Simulation summary

We ran r2SCAN+U on LaY3Mo4O14 (P-1) and found that its electrons per atom (filled shells, Mo 4d) is 3.7, its band centre from the valence band top (filled shells, Mo 4d) is -3.99 eV, its electrons per atom (filled shells, O 2p) is 4.9 and its band centre from the valence band top (filled shells, O 2p) is -4.05 eV.
When Pd3Pt2Zn3 (Immm) is calculated with DFT (r2SCAN), the permittivity at 633 nm (ε1) is -7.9 and the permittivity at 633 nm (ε2) is 24.
When Hg2ZnF8 (P-1) is calculated with r2SCAN+rVV10 shifted to the HSE06 gap, the refractive index at 589 nm (at 10° from c) is 4.65, the refractive index at 589 nm (at 22° from a) is 2.41 and the refractive index at 589 nm (at 31° from b) is 3.94.
We ran r2SCAN+rVV10 on C15H15BrO3 (P21) and found that its mean Bader basin volume (C) is 9.5 Å³, its mean Bader basin volume (H) is 6.6 Å³, its mean Bader basin volume (O) is 16.1 Å³ and its mean Bader basin volume (Br) is 35.7 Å³.
We ran r2SCAN+rVV10 on C26H24CuF2N4O8 (P-1) and found that its electrons per atom (filled shells, C 2p) is 2.6, its band centre from the valence band top (filled shells, C 2p) is -5.14 eV, its electrons per atom (filled shells, O 2p) is 4.8, its band centre from the valence band top (filled shells, O 2p) is -3.70 eV, its electrons per atom (filled shells, F 2p) is 5.3 and its band centre from the valence band top (filled shells, F 2p) is -5.94 eV.
We ran r2SCAN+rVV10 on C15H14Br2N2O3 (P-1) and found that its electrons per atom (filled shells, N 2p) is 3.3, its band centre from the valence band top (filled shells, N 2p) is -5.49 eV, its electrons per atom (filled shells, Br 4p) is 5.0 and its band centre from the valence band top (filled shells, Br 4p) is -2.65 eV.
We ran DFT (r2SCAN) on BaMn3Ge2 (P63/mmc) and found that its wavelength (dip in reflectance) is 430 nm and its reflectance (dip in reflectance) is 33 %.
When C10H9ClN2O4 (Pc) is calculated with r2SCAN+rVV10, the electron mass (along b) is 5.7 m_e, the electron mass (at 8° from c) is 19 m_e and the electron mass (at 8° from the normal to the bc plane) is 44 m_e.